Compound; Space group; Case; Theory; Remark; Result
Cd6S5Se; P-3m1, trigonal; -; r2SCAN+rVV10; doubtful; electronic density of states near the Fermi level (within about 0.4 eV) 0.033 states/eV per atom
rutile-type IrO2; -; -; PBEsol; -; electronic density of states near the Fermi level (within about 0.4 eV) 0.469 states/eV per atom
C15 ScNi2; -; neutral vacant scandium site, supercell size: 24 atoms; PBEsol; -; electronic density of states near the Fermi level (within about 0.4 eV) 0.874 states/eV per atom
Hf3TiN4; R-3m; C substituting for N (next to 6 Hf), 6.25% C; PBEsol; -; electronic density of states near the Fermi level (within about 0.4 eV) 0.325 states/eV per atom
Ta3WC2; P3m1, trigonal; niobium substituting for tantalum (site 2 of 3), 1 in every 12 substituted; PBEsol; -; electronic density of states near the Fermi level (within about 0.4 eV) 0.322 states/eV per atom
SrCd; Pm-3m, cubic; -; PBE+D3(BJ); -; electronic density of states near the Fermi level (within about 0.4 eV) 0.704 states/eV per atom
CoPtSi2; Pmc21, orthorhombic; copper substituting for cobalt, 1 in every 8 substituted; PBE; -; electronic density of states near the Fermi level (within about 0.4 eV) 0.270 states/eV per atom
ordered Hf0.4Zr0.4Ti0.2N; R-3m, rhombohedral; boron substituting for nitrogen (next to 3 Hf and 3 Zr), with 6.67% boron; PBE; -; electronic density of states near the Fermi level (within about 0.4 eV) 0.339 states/eV per atom
Pt2Si3; P63/mmc; neutral Pt-on-Si antisite (6-fold site), 30-atom cell; r2SCAN+rVV10; -; electronic density of states near the Fermi level (within about 0.4 eV) 0.283 states/eV per atom
Ti2NbN3; P-1, triclinic; neutral vacant niobium site, supercell size: 24 atoms; r2SCAN; -; electronic density of states near the Fermi level (within about 0.4 eV) 0.360 states/eV per atom
TaNb2Al9; Immm, orthorhombic; neutral hydrogen interstitial defect, supercell size: 36 atoms; r2SCAN; doubtful: the average over energy may be far from the value at the Fermi level itself, and can even change the other way; electronic density of states near the Fermi level (within about 0.4 eV) 0.152 states/eV per atom
FeCo2Ni; P4/mmm, tetragonal; -; r2SCAN; -; "electronic density of states near the Fermi level (within about 0.4 eV) 0.710 states/eV per atom; electron spin polarization in an energy window around E_F -65.11 %; max. atomic spin moment m_s 2.875 μ_B"
TiOsP; P31m, trigonal; neutral vacant titanium site, supercell size: 27 atoms; PBE; -; electronic density of states near the Fermi level (within about 0.4 eV) 0.454 states/eV per atom
C15 HfV2; Fd-3m; -; PBE; doubtful; electronic density of states near the Fermi level (within about 0.4 eV) 1.800 states/eV per atom
MoTaS4; P-6m2, hexagonal; -; vdW-DF-C09; -; electronic density of states near the Fermi level (within about 0.4 eV) 0.333 states/eV per atom
Zr3InCN3; P4/mmm, tetragonal; -; LDA; doubtful; electronic density of states near the Fermi level (within about 0.4 eV) 0.221 states/eV per atom